At the r2SCAN level, an O atom (bonded to 1 In and 2 Ga; 3.87 Å from the defect) at interstitial H (charge -1; as a hydroxyl; nearest metals In at 2.5 Å, Ga at 2.5 Å, In at 2.6 Å, In at 2.6 Å and In at 2.9 Å) in amorphous In-Ga oxide (In:Ga = 2:1) (remark: not checked against measurements; a learned potential made the glass; it may ionize in a larger cell; metals trap two of the electrons, and in HSE06 such forms are almost never as stable as charge +1; includes a lasting rearrangement of the glass; without the cell's charged background, about 0.2 eV higher per unit of positive charge; with the core hole its sign may differ) shows a ΔE_B(O 1s, initial state) with respect to the pristine-film O average of 0.13 eV and a defect-induced initial-state shift in the O 1s binding energy of the same atom of 0.05 eV.